Calculations on trigonal AcSiBO₅ (P3₁21, no. 152) with DFT-r2SCAN yield an electron effective mass of 0.44 electron masses.
With DFT-r2SCAN, we obtain for monoclinic Nb₂Rh₅Pt₅ (C2/m, no. 12) a plasma frequency of 3.43 eV, a rms Fermi velocity of 2.79 ×10⁵ m/s, a resistivity times mean free path of 13.2 ×10⁻¹⁶ Ω m², a lowest plasma frequency of 2.98 eV, a highest plasma frequency of 3.72 eV and a resistivity times mean free path along best axis of 10.7 ×10⁻¹⁶ Ω m².
With DFT-r2SCAN, we obtain for orthorhombic Hf₃Ni₄Ge₄ (Immm, no. 71) a permittivity at 633 nm (ε1) of 7.1 and a permittivity at 633 nm (ε2) of 20.
Calculations on tetragonal MnPdAuZn (I4̄m2, no. 119) with DFT-r2SCAN yield a sizes of spin moments (with spin-orbit coupling, Mn) of 4.12 μB, a sizes of spin moments (with spin-orbit coupling, Pd) of 0.17 μB and a net spin moment (with spin-orbit coupling) of 4.36 μB per formula unit.